Computed values

DFT (r2SCAN) gives orthorhombic Sr2Pd9Al16 (space group Immm, orthorhombic) a C_abs/V of a small sphere in water (400–700 nm) of 21 μm²/μm³ and a C_abs/V of a small sphere in water (700–1350 nm) of 4.2 μm²/μm³.
DFT (r2SCAN) gives orthorhombic Sc3RhO (space group Cmcm, orthorhombic) a C_abs/V of a small sphere in water (400–700 nm) of 20 μm²/μm³ and a C_abs/V of a small sphere in water (700–1350 nm) of 6.2 μm²/μm³.
DFT (r2SCAN) gives C14 Laves phase TiFe2 (space group P6_3/mmc, hexagonal) a C_abs/V of a small sphere in water (400–700 nm) of 12 μm²/μm³ and a C_abs/V of a small sphere in water (700–1350 nm) of 3.4 μm²/μm³.
DFT (r2SCAN) predicts that rhombohedral Y2Ir2Zn15 (space group R-3m, rhombohedral) has a C_abs/V of a small sphere in water (400–700 nm) of 18 μm²/μm³ and a C_abs/V of a small sphere in water (700–1350 nm) of 3.4 μm²/μm³.